Calculations on a Ga atom (bonded to 4 O; 3.31 Å from the defect) at interstitial H (charge +1; as a hydroxyl; nearest metals In at 2.6 Å, In at 2.6 Å, In at 2.8 Å, Ga at 3.3 Å and In at 3.3 Å) in InGaZnO4 in the amorphous state with LAK on r2SCAN geometries (remark: such values missed their lab check; a learned potential made the glass) yield a quadrupole coupling C_Q of ⁷¹Ga of -11.9 MHz.

Calculations on a Ga atom (bonded to 4 O at 1.85 to 1.87 Å) in Ga2O3 in the amorphous state (pristine, quenched model 2) with r2SCAN (remark: such values missed their lab check; a learned potential made the glass) yield a quadrupole coupling C_Q of ⁷¹Ga of 10.0 MHz and a field-gradient asymmetry η of 0.65.

Calculations on a Ga atom (with a share of the trapped electrons; neighbours O at 1.90, 1.91 and 1.96 Å; nearest metal Zn at 2.43 Å; 1.75 Å from the defect) at an O vacancy holding one H (charge -1; as H on metal; the missing O was bonded to 2 Ga and 1 Zn; nearest metals Zn at 1.2 Å, Ga at 1.8 Å, Ga at 2.2 Å, Zn at 3.1 Å and Zn at 3.6 Å) in non-crystalline In–Ga–Zn oxide with [In]:[Ga]:[Zn] = 1:3:2 with r2SCAN (remark: such values missed their lab check; a learned potential made the glass; metals trap two of the electrons, and in HSE06 such forms are almost never as stable as charge +1; includes a lasting rearrangement of the glass) yield a quadrupole coupling C_Q of ⁷¹Ga of -29.6 MHz and a field-gradient asymmetry η of 0.46.

With r2SCAN, we obtain for a Ga atom (bonded to 4 O at 1.81 to 1.89 Å) in amorphous GaZnO_x (Ga/Zn = 2/1) (pristine, quenched model 1) (remark: such values missed their lab check; a learned potential made the glass) a quadrupole coupling C_Q of ⁷¹Ga of 17.2 MHz and a field-gradient asymmetry η of 0.33.

Calculations on a Ga atom (bonded to 4 O; 3.81 Å from the defect) at an O vacancy holding two H (charge +2; as one H on metal and a hydroxyl; the missing O was bonded to 3 Ga; nearest metals Ga at 1.8 Å, Ga at 2.4 Å, Ga at 2.8 Å, Ga at 2.9 Å and Ga at 3.1 Å) in non-crystalline In–Ga–Zn oxide with [In]:[Ga]:[Zn] = 1:4:1 with LAK on r2SCAN geometries (remark: such values missed their lab check; a learned potential made the glass) yield a quadrupole coupling C_Q of ⁷¹Ga of 23.0 MHz.

Calculations on a Ga atom (bonded to 4 O at 1.82 to 1.91 Å) (the higher in coupling of 2 such) in non-crystalline In–Ga–Zn oxide with [In]:[Ga]:[Zn] = 1:2:1 (pristine, quenched model 1) with r2SCAN with semicore states (remark: such values missed their lab check; a learned potential made the glass) yield a quadrupole coupling C_Q of ⁷¹Ga of 23.2 MHz.

With r2SCAN, we obtain for a Ga atom (bonded to 5 O; 3.92 Å from the defect) at an O vacancy (charge +2; the missing O was bonded to 2 In, 1 Ga and 1 Zn; nearest metals Zn at 2.2 Å, Ga at 2.4 Å, In at 2.4 Å, In at 2.6 Å and Zn at 3.5 Å) in amorphous In-Ga-Zn oxide (In:Ga:Zn = 2:1:1) (remark: such values missed their lab check; a learned potential made the glass) a quadrupole coupling C_Q of ⁷¹Ga of 11.5 MHz and a field-gradient asymmetry η of 0.17.

With r2SCAN, we obtain for a Ga atom (bonded to 4 O; 3.80 Å from the defect) at an O vacancy (charge +2; the missing O was bonded to 1 In and 2 Ga; nearest metals Ga at 2.0 Å, In at 2.4 Å, Ga at 2.5 Å, Ga at 3.4 Å and Ga at 3.7 Å) in amorphous In-Ga oxide (In:Ga = 1:5) (remark: such values missed their lab check; a learned potential made the glass; the structure isn't a minimum in HSE06; includes a lasting rearrangement of the glass) a quadrupole coupling C_Q of ⁷¹Ga of 28.0 MHz and a field-gradient asymmetry η of 0.28.

Calculations on a Ga atom (with a share of the trapped electrons; neighbours O at 1.89, 1.92 and 1.94 Å; nearest metal Ga at 2.72 Å; 1.59 Å from the defect) at an O vacancy (charge 0; the missing O was bonded to 1 In and 2 Ga; nearest metals Ga at 1.6 Å, Ga at 1.7 Å, In at 2.2 Å, In at 3.3 Å and Ga at 3.5 Å) in amorphous InGaO_x (In/Ga = 1/2) with r2SCAN (remark: such values missed their lab check; a learned potential made the glass) yield a quadrupole coupling C_Q of ⁷¹Ga of -18.4 MHz and a field-gradient asymmetry η of 0.84.